Q: What does PBEsol+DMFT give for CaCo$_{4}$In$_{6}$ (space group I-42m)?
A: The largest long-lived d-shell local moment in the paramagnetic state is 0.601 Bohr magnetons, the largest instantaneous d-electron local moment is 1.506 Bohr magnetons and the mass enhancement m*/m is 1.857.

Q: What does PBEsol+DMFT give for Mg substituting for Mn in PtMn (space group P4/mmm) (1 in 16)?
A: The largest long-lived d-shell local moment in the paramagnetic state is 3.956 Bohr magnetons and the largest instantaneous d-electron local moment is 4.056 Bohr magnetons.

Q: What does PBEsol+DMFT give for Ir substituting for Al in Ti2AlC MAX phase (space group P63/mmc) (25% Ir)?
A: The largest long-lived d-shell local moment in the paramagnetic state is 0.082 Bohr magnetons and the largest instantaneous d-electron local moment is 1.555 Bohr magnetons.

Q: What does PBEsol+DMFT give for a ZrNi$_{2}$Sn(10-10) slab (space group P6$_{3}$/mmc) (3.7 Å film)?
A: The largest long-lived d-shell local moment in the paramagnetic state is 0.081 Bohr magnetons, the largest instantaneous d-electron local moment is 0.995 Bohr magnetons and the mass enhancement m*/m is 1.258.

Task: estimate the PBEsol+DMFT result for Mn substituting for Mg (next to 5 Au, 3 In and 6 Mg) in Mg4Au3In (space group R-3m) (6.25% Mn).
Answer: largest long-lived d-shell local moment in the paramagnetic state 3.595 Bohr magnetons and largest instantaneous d-electron local moment 3.708 Bohr magnetons

Task: estimate the PBEsol+DMFT result for a (110) film of MnPt$_{2}$Al (about 12 Å thick) (remark: not the ground state).
Answer: largest long-lived d-shell local moment in the paramagnetic state 4.198 Bohr magnetons and largest instantaneous d-electron local moment 4.263 Bohr magnetons

Q: What does PBEsol+DMFT give for HfIrCoAl (space group F-43m)?
A: The largest long-lived d-shell local moment in the paramagnetic state is 0.713 Bohr magnetons and the largest instantaneous d-electron local moment is 1.517 Bohr magnetons.

Task: estimate the PBEsol+DMFT result for a neutral manganese vacancy in Cu$_{2}$MnSiS$_{4}$ (space group I-42m) (32-atom cell).
Answer: largest long-lived d-shell local moment in the paramagnetic state 4.758 Bohr magnetons and largest instantaneous d-electron local moment 4.784 Bohr magnetons

Q: What does PBEsol+DMFT give for a Fe$_{2}$Al(110) slab (space group I4/mmm) (10.1 Å film)?
A: The largest long-lived d-shell local moment in the paramagnetic state is 1.902 Bohr magnetons, the largest instantaneous d-electron local moment is 2.418 Bohr magnetons and the mass enhancement m*/m is 3.985.

Task: estimate the PBEsol+DMFT result for antiperovskite Ti$_{3}$InN.
Answer: largest long-lived d-shell local moment in the paramagnetic state 0.255 Bohr magnetons and largest instantaneous d-electron local moment 1.616 Bohr magnetons

Q: What does PBEsol+DMFT give for HfCo$_{5}$ (space group F-43m)?
A: The largest long-lived d-shell local moment in the paramagnetic state is 1.363 Bohr magnetons and the largest instantaneous d-electron local moment is 1.762 Bohr magnetons.

Task: estimate the PBEsol+DMFT result for Co$_{3}$AgCu$_{3}$ (space group Cm).
Answer: largest long-lived d-shell local moment in the paramagnetic state 0.960 Bohr magnetons, largest instantaneous d-electron local moment 1.663 Bohr magnetons and mass enhancement m*/m 2.517